First-principles data

hexagonal ordered Si0.5Sn0.5 in P63/mmc, no. 194 by r2SCAN → ΔE_f 0.5 eV/atom
monoclinic Pd3PtGe2Si2 in Pm, no. 6 by AM05 → ΔE_f -0.6 eV/atom
Fe3Ni4Hg in Pmmm by PET-OMat-S (machine-learned potential) → ΔE_f 0.1 eV/atom
TaTeSe, 2D sheet by PBEsol → ΔE_f -0.6 eV/atom
InGaN2 in P3m1 by LDA → ΔE_f -0.4 eV/atom
monoclinic AgAlAs2P2 in C2, no. 5 by PBEsol → ΔE_f -0.1 eV/atom
Ti3Nb2Ru5 in P2/m by AM05 (remark: doubtful: it includes the strain energy of another functional's geometry) → ΔE_f -0.5 eV/atom
delta′-NbN in P63/mmc, no. 194 by SCAN (remark: doubtful: it includes the strain energy of another functional's geometry) → ΔE_f -1.3 eV/atom; vs lab value: NbN (phase not stated): formation enthalpy -246.7 kJ/mol (298 K)
hexagonal TiMoSe4 in P-6m2, no. 187 by rev-vdW-DF2 → ΔE_f -0.8 eV/atom
tetragonal CaBGeO in P4/nmm, no. 129 by PBEsol → ΔE_f -1.1 eV/atom
cubic Sr2HfPbO6 in Fm-3m, no. 225 by LDA → ΔE_f -2.9 eV/atom
rhombohedral ordered Cd0.5Hg0.5S0.5Se0.5 in R3m, no. 160 by PBEsol → ΔE_f -0.4 eV/atom
orthorhombic AgNS2 in Imm2, no. 44 by PBE+D3(BJ) → ΔE_f 0.4 eV/atom
orthorhombic Au2InAs in Pmn21, no. 31 by PET-OMat-S (machine-learned potential) → ΔE_f 0.0 eV/atom
SrPbSe2 in R-3m by LDA → ΔE_f -1.4 eV/atom
SrPbTi2O6 in I-42m by PBE → ΔE_f -2.7 eV/atom
BAlAsSb in R3m by PBE → ΔE_f 0.0 eV/atom
tetragonal Ba2TiTaO6 in P4/mmm, no. 123 by PBEsol → ΔE_f -3.1 eV/atom
Rb3CoO3 in P21/c by PBE+U → ΔE_f -1.5 eV/atom
rock salt InSe by PBE+D3(BJ) → ΔE_f -0.5 eV/atom; vs lab value: InSe (rhombohedral, R3m): formation enthalpy -118 kJ/mol, or -0.6115 eV/atom (298 K)
half-Heusler ScAuSn by r2SCAN → ΔE_f -0.9 eV/atom
trigonal ordered Si0.5Ge0.5 in P3m1, no. 156 by LDA → ΔE_f 0.0 eV/atom
trigonal BaSr2Zr3O9 in P-3m1, no. 164 by r2SCAN → ΔE_f -3.6 eV/atom
cubic ordered Ba0.5Sr0.5MnO3 in Fm-3m, no. 225 by r2SCAN (remark: not the ground state; doubtful: it includes the strain energy of another functional's geometry) → ΔE_f -2.5 eV/atom
rhombohedral Li2CdSnGa2 in R3m, no. 160 by PBEsol → ΔE_f -0.2 eV/atom
hexagonal Ta5N6 in P63/mcm, no. 193 by PET-OMAD-S (machine-learned potential) → ΔE_f -1.4 eV/atom
monoclinic Au3Ag2In2Sn3 in Pm, no. 6 by r2SCAN → ΔE_f 0.0 eV/atom
triclinic Sc2InGaAl2N6 in P1, no. 1 by PW91 (remark: doubtful: it includes the strain energy of another functional's geometry) → ΔE_f -0.9 eV/atom
monoclinic Ti2WNiSi4 in Pm, no. 6 by MACE-MPA-0 (machine-learned potential) → ΔE_f -0.4 eV/atom
monoclinic Fe3PtNi2 in C2/m, no. 12 by PET-OMat-S (machine-learned potential) → ΔE_f -0.1 eV/atom
hexagonal HfMn6Sn6 in P6/mmm, no. 191 by PBE (remark: doubtful: it includes the strain energy of another functional's geometry) → ΔE_f -0.1 eV/atom
orthorhombic Fe7Co in Cmmm, no. 65 by PBEsol → ΔE_f 0.0 eV/atom